DFT results

| compound | space group | case | method | remark | result |
|---|---|---|---|---|---|
| Zr3Mn3Ge2Si | P-62m | (10-10) surface, 22.7 Å film | DFT-HSE06 | - | net spin moment 0.96 μB/atom |
| Mg₆RhAg₂ (0001) | P-3m1, #164 | 8.7 Å thick film | PBEsol+DMFT | - | calculated band gap 0.00 eV |
| Y₃Fe₂Ge₇ | P2/m, #10 | neutral Ge vacancy (site 2 of 4), 24-atom cell, μ_i = μ_i(pure element) | DFT-PBEsol | - | ΔE_f 2.73 eV |
| Pt₃GeBi₅ (10-10) | P31m, #157 | 11.4 Å thick film | DFT-HSE06 | - | calculated band gap 0.00 eV |
| Fe₃Co₂Pt₄Ni (110) | Pmm2, #25 | 4.3 Å thick film | EAM (force field) | - | specific surface energy 2.31 J/m^2 |
| Sr₃CaRh₈ | Cm, #8 | neutral Sr vacancy (next to 3 Ca, 12 Rh and 1 Sr), 36-atom simulation cell | DFT-PBEsol | doubtful: the average over energy may be far from the value at the Fermi level itself, and can even change the other way | DOS within ~0.4 eV of E_F 1.222 states/eV per atom |
| Ru6ZnSi5 | C2/m | neutral Zn-on-Ru antisite (next to 6 Ru, 6 Si and 2 Zn), 24-atom cell, from the pure elements | DFT-HSE06 | doubtful: it includes the strain energy of another functional's geometry | ΔE_f 2.67 eV |
| RuCo2Al | - | (110) film, about 8 Å thick, with Ti for the outermost Al | DFT-PBEsol | - | mean NN distance 2.448 angstrom; out-of-plane distance between the outermost atoms 6.362 angstrom; nearest-neighbour distance from a substitution site to the rest of the slab 2.550 angstrom |
| Al2PAs | R3m | - | DFT-r2SCAN | - | calculated largest spacing between adjacent energy levels near the Fermi level 1.618 eV; calculated energy gap between occupied and unoccupied states 1.618 eV |
| MgZr3Pd12 | P4/mmm | neutral Mg-on-Pd antisite (site 3 of 5), 32-atom cell, from the pure elements | r2SCAN+SOC | doubtful: it includes the strain energy of another functional's geometry | ΔE_f 1.02 eV |
| Ni₅GeAs₂ | - | film, in (001) orientation,, about 11 Å thick, orientation given in the ordered crystal's axes, with antimony in place of the outermost arsenic | OFR2 | - | DOS within ~0.2 eV of E_F 0.616 states/eV per atom |
| Cs₂Zn₂STe₂ (010) | C2/m, #12 | 11.0 Å thick film | HSEsol | - | electron affinity (EA) 2.19 eV |